Q: What does PBEsol give for CuSnP2 (space group I-42d, No. 122)?
A: The density of states within about 0.2 eV of the Fermi level is 0.483 states/eV per atom.

Q: What does r2SCAN+D3(BJ) give for ZrReS2Te2 (space group P-6m2, No. 187) (at 0.5 GPa)?
A: The density of states within about 0.2 eV of the Fermi level is 0.909 states/eV per atom.

Task: estimate the r²SCAN result for HfTaC2 (space group R-3m, No. 166).
Answer: density of states within about 0.2 eV of the Fermi level 0.266 states/eV per atom and mean Fermi velocity 7.873 10⁵ m/s

Q: What does PBE give for B2 RuGa (space group Pm-3m, No. 221)?
A: The density of states within about 0.2 eV of the Fermi level is 0.938 states/eV per atom, the mean Fermi velocity is 4.625 10⁵ m/s, the Drude plasma energy (mean over directions) is 7.308 eV and the resistivity times mean free path, ρλ (mean over directions) is 5.822 10⁻¹⁶ Ω m².

Task: estimate the PBE result for BaYCuCoO5 (space group P4mm, No. 99) (ε = +3% along [100], all other strain components zero).
Answer: density of states within about 0.2 eV of the Fermi level 0.779 states/eV per atom and largest spin moment on one atom 1.960 μB

Q: What does vdW-DF give for Pd3Fe (space group I4/mmm)?
A: The density of states within about 0.2 eV of the Fermi level is 0.683 states/eV per atom, the mean Fermi velocity is 3.076 10⁵ m/s, the spin polarisation near the Fermi level is -50.23 % and the largest spin moment on one atom is 3.323 μB.
As measured, Pd3Fe (ordered, Pm-3m) has an ordered moment of 3.1 μB (for Fe).

Task: estimate the r²SCAN result for K2ZrWSe6 (space group P4/mmm, No. 123).
Answer: density of states within about 0.2 eV of the Fermi level 0.420 states/eV per atom

Q: What does PBE give for Ta4WN5 (space group P-6m2, No. 187)?
A: The density of states within about 0.2 eV of the Fermi level is 0.237 states/eV per atom.

Q: What does vdW-DF-C09 give for WTiO4 (space group P-6m2, No. 187) (constrained to the WMoO4 lattice) (remark: doubtful)?
A: The density of states within about 0.2 eV of the Fermi level is 0.122 states/eV per atom.

Task: estimate the WC result for PtNiSi (space group F-43m, No. 216) (at 5 GPa).
Answer: density of states within about 0.2 eV of the Fermi level 0.579 states/eV per atom and mean Fermi velocity 6.927 10⁵ m/s

Q: What does LDA give for Ta3Hf3C2N (space group P3, No. 143)?
A: The density of states within about 0.2 eV of the Fermi level is 0.640 states/eV per atom.

Task: estimate the rSCAN result for NiAuAg2In2 (space group P3m1, No. 156).
Answer: density of states within about 0.2 eV of the Fermi level 0.281 states/eV per atom

Task: estimate the r²SCAN result for a 2D form of TaS2.
Answer: density of states within about 0.2 eV of the Fermi level 0.732 states/eV per atom

Task: estimate the r2SCAN+D3(BJ) result for Mg4PbP2As2 (space group P4/mmm, No. 123).
Answer: density of states within about 0.2 eV of the Fermi level 0.628 states/eV per atom

Q: What does PBEsol give for YScFe4 (space group F-43m, No. 216) (-1.5% (001) biaxial strain, out-of-plane dimension fixed)?
A: The density of states within about 0.2 eV of the Fermi level is 0.767 states/eV per atom, the spin polarisation near the Fermi level is 8.55 %, the largest spin moment on one atom is 1.551 μB, the energy relative to the unstrained cell is 6.047 meV/atom and the mean in-plane stress, positive in tension is -4.871 GPa.

Q: What does LAK give for AlBSb2 (space group R3m, No. 160) (remark: doubtful)?
A: The density of states within about 0.2 eV of the Fermi level is 0.012 states/eV per atom.

Q: What does LAK give for Sn2NTe (space group Pmm2, No. 25)?
A: The density of states within about 0.2 eV of the Fermi level is 0.330 states/eV per atom.

Q: What does PBE give for LiYInP2 (space group Pmmm, No. 47) (remark: doubtful: the k-mesh, or the interpolation on it, may be too coarse)?
A: The density of states within about 0.2 eV of the Fermi level is 0.306 states/eV per atom.

Task: estimate the r²SCAN result for ordered Hf0.5Zr0.5Si0.5Ge0.5 (space group Pm, No. 6) (constrained to the HfTiSiGe lattice).
Answer: density of states within about 0.2 eV of the Fermi level 0.227 states/eV per atom

Task: estimate the PBE result for Sr2Sn2Se3Te3 (space group Cm) (on the lattice of Ca2Sn2Se3Te3).
Answer: density of states within about 0.2 eV of the Fermi level 0.178 states/eV per atom

Task: estimate the LDA result for HfTi3Si2Ge2 (space group Pm) (at 6 GPa).
Answer: density of states within about 0.2 eV of the Fermi level 0.265 states/eV per atom

Q: What does LAK give for FeCo2Si6 (space group P-3m1, No. 164)?
A: The density of states within about 0.2 eV of the Fermi level is 0.486 states/eV per atom.

Task: estimate the PW91 result for Pt2Rh (space group P-3m1).
Answer: density of states within about 0.2 eV of the Fermi level 1.921 states/eV per atom and mean Fermi velocity 3.473 10⁵ m/s

Task: estimate the PBEsol result for rock-salt YSb (space group Fm-3m, No. 225) (constrained to the YBi lattice).
Answer: density of states within about 0.2 eV of the Fermi level 0.147 states/eV per atom, shear modulus (Hill average) 33.54 GPa, Young's modulus (Hill average) 82.68 GPa, elastic constant C11 125.6 GPa, elastic constant C12 14.52 GPa and elastic constant C44 23.62 GPa

Task: estimate the r²SCAN result for WReS4 (space group P-6m2, No. 187).
Answer: density of states within about 0.2 eV of the Fermi level 0.558 states/eV per atom

Task: estimate the PW91 result for Al4NSb3 (space group Cmmm, No. 65) (remark: doubtful).
Answer: density of states within about 0.2 eV of the Fermi level 0.381 states/eV per atom

Q: What does MS2 give for Ni3PtSi4 (space group Pm, No. 6)?
A: The density of states within about 0.2 eV of the Fermi level is 0.281 states/eV per atom.

Q: What does PBE give for Sr2PbSnO6 (space group P4/mmm, No. 123) (remark: doubtful)?
A: The density of states within about 0.2 eV of the Fermi level is 0.017 states/eV per atom.

Q: What does PBE give for PtNi3SiGe3 (space group Pm, No. 6) ((001) in-plane biaxial strain of -2%)?
A: The density of states within about 0.2 eV of the Fermi level is 0.328 states/eV per atom, the energy relative to the unstrained cell is 8.666 meV/atom and the mean in-plane stress, positive in tension is -4.724 GPa.

Q: What does MS2 give for LaPd2Si2 (space group I4/mmm, No. 139)?
A: The density of states within about 0.2 eV of the Fermi level is 0.516 states/eV per atom.

Task: estimate the PBEsol result for ordered Nb0.25Ta0.75 (space group Cmmm, No. 65) (constrained to the NbW3 lattice).
Answer: density of states within about 0.2 eV of the Fermi level 1.262 states/eV per atom and mean Fermi velocity 4.998 10⁵ m/s

Q: What does PBE+D3(BJ) give for ordered AuGaSe1.5Te0.5 (space group P3m1, No. 156)?
A: The density of states within about 0.2 eV of the Fermi level is 0.651 states/eV per atom.